Computed values

When interstitial N2 in amorphous Ga-Zn-O (Ga:Zn = 5:1) (mean over sites beside voids, Fermi level at the conduction band minimum, against N2 gas) is calculated with HSE06 (remark: a learned potential made the glass; not checked against measurements; without dispersion), the ΔEf (charge 0) is 1.38 eV.
We ran RPBE//rev-vdW-DF2 on CH3C(CH2)NC(CH2)NC(CH3)CH3* → CH3C(CH2)NC(CH2)NC(CH2)CH3* + H* on Al/Cu-terminated η2-CuAl(001) (axes b < c < a) (remark: not checked against measurements) and found that its reaction energy with each species adsorbed separately is 0.04 eV.
We ran HSE06 on silicon-site iridium in zinc-blende SiC (net spin 0 μB at charge +1 and 1 μB at charge 0) (remark: from an extrapolated curve; such barriers missed their lab check, and real ones can be far lower) and found that its height of the crossing point above the initial-state minimum in the configuration coordinate diagram, electron capture at q = +1 is 0.01 eV.
We ran r2SCAN on zirconium-site barium in monoclinic ZrO2 in P21/c, #14 (net spin 0 μB at charge 0 and 1 μB at charge -1) (remark: one charge is never the lowest (negative U); the host also self-traps holes; from an extrapolated curve; such barriers missed their lab check, and real ones can be far lower) and found that its hole capture barrier from Marcus theory (initial charge state -1) is 0.37 eV.
When the reaction Ta-N + CH3OH → Ta-OCH3 + H-N of one molecule with one Ta-N bond in amorphous Ta3N5 network (at one 1.98 Å bond picked for a low transition state, with the attacked Ta bonded to 5 N, and the leaving N to 3 Ta at angles of 95° and 159° to the bond, before the molecule comes) is calculated with r²SCAN+rVV10 (remark: a learned potential made the glass), the Bader charge on the attacked Ta atom is 2.49 e and the partial charge (Bader) on the leaving N is -1.54 e.
We ran HSE06 on r²SCAN geometries on an O atom (bonded to 1 In, 1 Ga and 2 Zn; 3.12 Å from the defect) at interstitial H (charge +1; as a hydroxyl; nearest metals Ga at 2.2 Å, Zn at 2.4 Å, Zn at 2.6 Å, Ga at 2.9 Å and In at 2.9 Å) in amorphous multicomponent oxide with In, Ga and Zn cations in a mole ratio of 2:1:3 (remark: such values missed their lab check; a learned potential made the glass; the sign means little, as η is near 1) and found that its ¹⁷O quadrupolar coupling constant C_Q is 1.46 MHz.
When the reaction H(g) + F* → HF(g) (abstraction by a radical) at a surface C atom on diamond (111) face with all other surface sites capped by H atoms (a neighbouring C bears H, 0.88 nm² cell) is calculated with RPBE//r²SCAN+rVV10 (remark: r2SCAN+rVV10 missed its lab check on barriers), the activation barrier from the adsorbed state is 0.62 eV, the transition-state energy relative to the separated reactants is 0.66 eV, the activation energy of the reverse reaction starting from the adsorbed products is 1.79 eV and the energetic span of the reaction path, desorption included (largest rise from any state to a later one) is 0.66 eV.
When Al3V in I4/mmm, #139 (D022 structure, in shear on (001) along [010], other stresses relaxed) is calculated with r2SCAN (remark: past the first instability in r2SCAN), the τ_true at shear strain γ = 24.5% is 19.5 GPa, the τ_true at shear strain γ = 26.8% is 19.8 GPa, the τ_true at shear strain γ = 28% is 19.8 GPa and the τ_true at shear strain γ = 29.8% is 19.3 GPa.
When gaseous Y(NMe2)2(OH) (name: bis(dimethylamido)(hydroxo)yttrium) is calculated with binary-encounter-Bethe (BEB) theory on Hartree-Fock orbitals with an ωB97M-V threshold (remark: not checked against measurements), the rate coefficient for ionization by electron impact (Maxwell–Boltzmann distribution, k_BT_e = 2 eV) is 9.5e-16 m³/s, the rate coefficient for ionization by electron impact (Maxwell–Boltzmann distribution, k_BT_e = 3 eV) is 5.8e-15 m³/s, the rate coefficient for ionization by electron impact (Maxwell–Boltzmann distribution, k_BT_e = 5 eV) is 3.2e-14 m³/s and the rate coefficient for ionization by electron impact (Maxwell–Boltzmann distribution, k_BT_e = 10 eV) is 1.5e-13 m³/s.
When the reaction Ni(CH2CHCH2)(Cp)* → Ni(cyclo[CCHCHCHCH])(CH2CHCH2)* + H* on Al-terminated Ni2Al3(10-11) is calculated with optB88-vdW//rev-vdW-DF2 (remark: this method puts whole depositions too far uphill; an adsorbate's ring lies on the surface, and has nearly left its metal), the reaction energy with each species adsorbed separately is -2.61 eV.
When an interstitial O atom just below the stepped (211) surface of iridium (the most weakly bound atom of an adsorbed layer of 15.1 O atoms/nm² (11 per cell), with the others left on the surface, most stable site up to 2.15 Å deep) is calculated with rev-vdW-DF2 (remark: this method missed its lab check on pure metals), the ΔE vs. O(ads) is 0.01 eV.
When a Si vacancy with 2 added H atoms near the Si3N4/Si(001) interface (1.2 Å into the Si from interface 1) is calculated with r2SCAN (remark: one site in one model; includes a wider rearrangement of the stack; its rebonding leaves an atom further out short of a bond; not checked against measurements), the binding energy (positive if bound) relative to 2 separate atoms of interstitial H 8.5 Å into the Si (Fermi level at the VBM of Si) is 3.66 eV.
When Zn2SnO4 (P4122) with 3.12% of the O sites occupied by Cl (1.5×10²¹ cm⁻³) (periodic array of neutral dopants, site beside 3 Zn and 1 Sn, at the undoped r2SCAN lattice, site symmetry 1, no spin-orbit coupling) is calculated with LAK on r²SCAN geometries (remark: not checked against measurements), the n/ND is 1.
We ran PW6B95-D3(BJ)//ωB97X-D3(BJ) on the gas-phase protolysis BBr3 + (CH3)3CNH2 → BBr2NHC(CH3)3 + HBr (remark: the same calculation in ωB97M-V missed its lab check on activation energies) and found that its activation enthalpy at 298 K relative to the separated reactants on the singlet surface is -13.7 kJ mol⁻¹.
We ran a collision-limit estimate on CCSD(T)//PBE0-D3(BJ) on the gas-phase reaction Cu(dmap) → Cu + dmap (dmap: 1-dimethylamino-2-propoxo) (remark: not checked against measurements; the program warned about an electronic state) and found that its upper limit of log10 k∞ (k∞ in s⁻¹) at 200 °C is -20.9, its upper limit of log10 k∞ (k∞ in s⁻¹) at 300 °C is -14.3 and its upper limit of log10 k∞ (k∞ in s⁻¹) at 400 °C is -9.6.
When Cu substituting for Si at the coincidence interface of Si-terminated CoSi2(111) with N-terminated WC-type TaN(0001) (one solute atom per 0.86 nm², matched at 7:12 surface cells, rotated by 10.9°, TaN strained by -2.2% and -2.2%) is calculated with PBEsol (remark: the same calculation in r2SCAN missed its lab check; an idealized interface, with no sites tried inside the TaN; a lower structure may exist; the clean interface may be only metastable; the conductor would break within itself first; the fracture surfaces are metastable), the ΔW_sep per solute atom (Rice-Wang), solute on the CoSi2 fracture surface, negative for embrittlement is 0.78 eV.
When gaseous Cr(C6H6)(CO)3 (name: (benzene)tricarbonylchromium) is calculated with binary-encounter-Bethe (BEB) theory on G0W0 levels//ωB97X-D3(BJ) (remark: not checked against measurements), the maximum total electron-impact ionization cross section is 27.6 Å² and the electron energy at the ionization cross section maximum is 83 eV.
We ran one-shot HSE06 on r²SCAN+rVV10 orbitals and geometries on a free-standing (-111) slab of monoclinic (P21/c) ZrO2 with 6 cation layers (bare, doped with 2 In for Zr and 1 O vacancy per 44 Å² cell, dopants in the second cation layer) (remark: not checked against measurements; includes a move of the O vacancy to the surface) and found that its ΔE_sol per In, C-type In2O3 → m-ZrO2 is 0.709 eV per In.
We ran rev-vdW-DF2 on the reaction Si3H8* → SiH3SiH2* + SiH3* on Si-terminated PtSi(011) (axes b < a < c) precovered with 15.8 Si per nm² (1.58 nm² cell) (remark: this method missed its lab check on clean surfaces' barriers; the surface itself rearranges; the layer rearranges into a lower form than its reference; the search may have missed a lower arrangement of the layer) and found that its Ea,rev (from separately adsorbed products) is 2.47 eV.
We ran r²SCAN on r²SCAN+rVV10 geometries on a surface O atom (bonded to H and 2 Al, and to V of the adsorbate; donating 2 H bonds to O; level with the adsorbate-free surface's top heavy atom; one of 2 alike) beside the adsorbed product of the step O-H* + VOCl3 → O-VOCl2* + HCl on hydroxylated α-Al2O3(0001) slab carrying 15.3 bridging OH groups per square nanometer of surface (coverage 0.73 per nm²) (remark: the product may have lower forms) and found that its net Bader charge of the oxygen atom in the ground state is -1.50 e, its net Bader charge of the core-ionized oxygen atom, core-hole charge included is -0.93 e and its initial-state ΔBE(O 1s) range across like atoms (max − min) is 0.34 eV.
We ran RPBE//rev-vdW-DF2 on decomposition of adsorbed Mo(CH2CHCHCH2)3 to adsorbed Mo(CH2CHCHCH2)2 and adsorbed CH2CHCHCH2 on Mo(110) with 11.4 preadsorbed O atoms per nm² (1.75 nm² cell) (remark: the layer has a lower arrangement that the search missed; the barrier may be far too high, as the path may not begin at the reactant's lowest pose; the layer rearranges into a higher form than its reference, and a lower one may exist; only an estimate, as no saddle converged) and found that its activation energy (Ea) relative to the adsorbed reactant state is 2.02 eV.
We ran G0W0@ωB97X-D3(BJ)//ωB97X-D3(BJ) on gaseous IrF(CO)2 (name: dicarbonylfluoroiridium) (remark: not checked against measurements) and found that its BE of occupied level 7 (levels counted from the highest, degeneracies grouped) is 15.2 eV, its BE of occupied level 8 (levels counted from the highest, degeneracies grouped) is 16.2 eV, its BE of occupied level 9 (levels counted from the highest, degeneracies grouped) is 16.7 eV, its BE of occupied level 10 (levels counted from the highest, degeneracies grouped) is 17.1 eV, its BE of occupied level 11 (levels counted from the highest, degeneracies grouped) is 17.6 eV and its BE of occupied level 12 (levels counted from the highest, degeneracies grouped) is 18.0 eV.
When Ca on Hf's site next to a vacancy of O in monoclinic HfO2 in P21/c (on the O site with 3 Hf neighbours at a mean 2.08 Å, net spin 1 μB at charge -1 and 0 μB at charge -2, in a metastable form at charge -2) is calculated with r2SCAN (remark: the host also self-traps holes; such energies were too low in their lab check), the vertical photoluminescence energy for hole capture at charge -2 is 3.35 eV.
When the cleavage of Al(CH3)2Cl* into Al(CH3)2* and Cl* on the (111) face of Al/Sc-terminated Al3Sc predosed with 2.5 Me-amd per square nanometre (2.03 nm² cell, Me-amd: N,N'-dimethylacetamidinate) is calculated with r²SCAN+rVV10//rev-vdW-DF2 (remark: the same calculation in rev-vdW-DF2 missed its lab check on clean surfaces' barriers), the activation energy (Ea) relative to the adsorbed reactant state is 0.27 eV and the Ea,app (from the gas-phase reactant) is -1.06 eV.
We ran r²SCAN+rVV10 on the reaction Si-O + NH3 → Si-NH2 + H-O of one molecule with one Si-O bond in amorphous Hf2Si2O5N2 network (at one 1.59 Å bond picked for a low transition state, with the attacked Si bonded to 3 O and 1 N, and the leaving O to 1 Si and 1 Hf at an angle of 132° to the bond, with the molecule beside it, before it reacts) (remark: a learned potential made the glass; other bonds change too) and found that its Bader charge on the attacked Si atom is 3.21 e, its partial charge (Bader) on the leaving O is -1.50 e, its AIM charge on the nitrogen atom from the reactant molecule is -1.32 e and its Bader effective charge of the H atom that undergoes transfer is 0.44 e.
We ran RPBE//r²SCAN+rVV10 on the reaction 1/2 F2(g) → F(surface) on initially bare ZrN(100), after adsorbing 2.4 F per nm² (0.84 nm² cell) (remark: not checked against measurements) and found that its average ΔE of reaction over the coverage range from zero to the present coverage is -4.71 eV and its average reaction energy from 1.2 per nm² to this coverage is -4.67 eV.
When interstitial In near the interface in model 2 of a-SiO2 on a-InGaZnO4 (5.1 Å into the amorphous InGaZnO4 from interface 1, bonded to 5 O at charge +3) is calculated with HSE06 (remark: one site in one model; shallow levels aren't counted; includes a wider rearrangement of the stack; the defect moves or rebonds away from this site), the only stable charge state within the gap of amorphous InGaZnO4 is 3 e.
We ran BEEF-vdW on rev-vdW-DF2 geometries on an ordered monolayer of the thiol C6HF5S (R-SH → RS* + ½ H2, R = pentafluorophenyl) on pristine Ni(111) (2.75 molecules per nm², 1 per cell) (remark: not checked against measurements; uncertain by about 0.2 μB; a lower structure may have been missed) and found that its ΔM_spin of the FM slab upon adsorption is -0.7 μB per molecule.
When an O atom (bonded to 1 H at 0.97 Å and 2 Si at 1.76 to 1.87 Å; bonded to the added H; 1.0 Å into the amorphous SiO2 from the interface at the Si face (0001) of 4H-SiC) at a regular C-C bond with added 2 H (charge +2; 0.1 Å into the 4H-SiC from the interface at the Si face (0001) of 4H-SiC) in a stack of model 4 of SiO2 on polar 4H-SiC surfaces is calculated with r²SCAN ΔSCF on HSE06 geometries (remark: atoms' shifts narrowly missed their lab check; one small model of the interface; a bond of the stack has broken; the named bond stays whole, and another breaks), the O 1s chemical shift from the average binding energy in the bulk-like region of the amorphous SiO2 in the absence of the defect is 3.32 eV.
When a periodically ordered alloy containing 1 Si_Ge per 16 Ge lattice sites in Ge in Fd-3m, #227 (neutral Ge15Si cell of symmetry R3m, in tension along [111], other stresses relaxed) is calculated with PBEsol (remark: not checked against measurements; earlier instabilities weren't tested), the ideal tensile strength (first maximum of the true stress) is 14.0 GPa, the engineering tensile strain at peak stress is 17.5 % and the solute-induced relative change in the host's ideal strength in tension is 2.9 %.
When interstitial H near the interface of h-BN on monolayer WSe2 (0.5 Å into the monolayer WSe2 from interface 2, bonded to 1 N at charge +1, bonded to 1 B at charge -1) is calculated with HSE06+D3(BJ) (remark: one site in one model; includes a wider rearrangement of the stack; not converged with the cell's size; this method missed its lab check; includes rebonding), the mass-weighted distortion ΔQ (+1/-1) is 2.7 amu^½ Å.
We ran r2SCAN on diffusion of interstitial nitrogen in Ag in Fm-3m, #225 (at the highest saddle for diffusion in three dimensions, N next to 4 Ag) and found that its nearest N–Ag separation is 2.06 angstrom, its distance from N to the nearest ideal Ag lattice site is 1.69 angstrom and its jump length λ of the nitrogen atom is 1.77 angstrom.